amorphous In-Ga-Zn oxide (In:Ga:Zn = 10:1:1), Ga atom (bonded to 4 O; 2.87 Å from the defect) at an O vacancy with one H 2.3 Å away (charge -1; as H on metal; the missing O was bonded to 3 In; the metals nearest to the vacant site are In at 1.5 Å, In at 1.9 Å, In at 2.3 Å, In at 3.1 Å and In at 3.5 Å) by DFT-r2SCAN (remark: such values missed their lab check; a learned potential made the glass; it may ionize in a larger cell; metals trap two of the electrons, and in HSE06 such forms are almost never as stable as charge +1) -> quadrupole coupling C_Q of ⁷¹Ga -10.0 MHz, field-gradient asymmetry η 0.89
a-TiSi2O6, reaction Ti-O + NH3 → Ti-NH2 + H-O of one molecule with one Ti-O bond, one representative bond, d(Ti–O) = 1.93 Å, forming ∠Ti–O–Ti = 92° and 128°, attacked Ti bound to 5 O, leaving O to 3 Ti by r²SCAN+rVV10 (remark: a learned potential made the glass) -> computed gap of the cell at Γ (before the molecule comes) 3.71 eV, computed gap of the cell at Γ (with the molecule beside it, before it reacts) 3.78 eV, computed gap of the cell at Γ (at the transition state) 3.19 eV, computed gap of the cell at Γ (in the product) 3.61 eV
amorphous InZnO_x (In/Zn = 1/2), O atom (bonded to 4 Zn at 1.93 to 1.98 Å), defect-free quenched configuration #3 by r²SCAN with semicore states (remark: such values missed their lab check; a learned potential made the glass) -> quadrupole coupling C_Q of ¹⁷O -2.42 MHz
amorphous InZnO_x (In/Zn = 1/5), 78 O atoms, defect-free quenched configuration #5 by LAK on r²SCAN geometries (remark: such values missed their lab check; a learned potential made the glass) -> mean size of the quadrupole coupling C_Q of ¹⁷O (over all) 2.24 MHz, mean size of the quadrupole coupling C_Q of ¹⁷O (over the 6 bonded to 3 metals) 3.28 MHz, mean size of the quadrupole coupling C_Q of ¹⁷O (over the 65 bonded to 4 metals) 2.22 MHz, mean size of the quadrupole coupling C_Q of ¹⁷O (over the 7 bonded to 5 metals) 1.56 MHz